Computed values

## gaseous NC4H8, name: the neutral radical of the pyrrolidino ligand
binary-encounter-Bethe (BEB) theory on G0W0 levels//ωB97X-D3(BJ) results
remark: not checked against measurements
total electron-impact ionization cross section Q$_{ion}$(10 eV): 0.0490 Å²
total electron-impact ionization cross section Q$_{ion}$(12 eV): 0.359 Å²
total electron-impact ionization cross section Q$_{ion}$(15 eV): 1.57 Å²
total electron-impact ionization cross section Q$_{ion}$(20 eV): 4.34 Å²
total electron-impact ionization cross section Q$_{ion}$(30 eV): 8.62 Å²
total electron-impact ionization cross section Q$_{ion}$(50 eV): 12.2 Å²

## gaseous TeCl(OMe), name: chloro(methoxo)tellurium
binary-encounter-Bethe (BEB) theory on G0W0 levels//ωB97X-D3(BJ) results
remark: not checked against measurements
total electron-impact ionization cross section Q$_{ion}$(10 eV): 0.425 Å²
total electron-impact ionization cross section Q$_{ion}$(12 eV): 1.05 Å²
total electron-impact ionization cross section Q$_{ion}$(15 eV): 2.77 Å²
total electron-impact ionization cross section Q$_{ion}$(20 eV): 5.76 Å²
total electron-impact ionization cross section Q$_{ion}$(30 eV): 9.82 Å²
total electron-impact ionization cross section Q$_{ion}$(50 eV): 12.9 Å²